DFT results

Calculations on the band of the symmetric C-H stretch of CH3 bonded to Si (one mode per cell) at the reacting site after the step SiH3CH3(g) → SiH2CH3* + H* (at the two atoms of one dimer (bare Si and bare Ge)) on bare Si(001) slab with the (2×1) reconstruction (slab model with a cell area of 2.4 nm²) with r²SCAN+rVV10 (remark: not checked against measurements; the product may have lower forms) yield an IR intensity per cell with the field normal to the surface of 0.0 km/mol.
Calculations on the band of the C-C stretch of CH bonded to two C and Hf (mixed with the rock of CH3 bonded to N; the lower in wavenumber of 2 such; one mode per cell) at the reacting site before the step O-Hf(C5H5)(NMe2)2* → O-HfH(C5H5)(NMe2)* + MeN=CH2 (earlier: HfCp(NMe2)3 binds at O-H and loses NMe2 as HNMe2) on α-cristobalite SiO$_{2}$(101) surface with 4.9 single silanol groups per nm² (slab model with a cell area of 1.6 nm²) with r²SCAN+rVV10 (remark: not checked against measurements) yield an IR intensity per cell with the field normal to the surface of 2.0 km/mol.
Calculations on the band of the wag of NH2 bonded to Hf and Si (the lower in wavenumber of 2 such; one mode per cell) at the reacting site after the step N-H* + N-HfCl3* → (N)2HfCl2* + HCl (earlier: HfCl4 binds at N-H and loses Cl as HCl) on β-Si$_{3}$N$_{4}$(0001) surface terminated with 6.0 NH$_{2}$ and 6.0 NH per nm² (slab model with a cell area of 1.5 nm²) with DFT (PBEsol) (remark: not checked against measurements; another conformer than in r2SCAN+rVV10; the product may have lower forms; less sure, as it couples to atoms that were held) yield an IR intensity per cell with the field normal to the surface of 8.3 km/mol.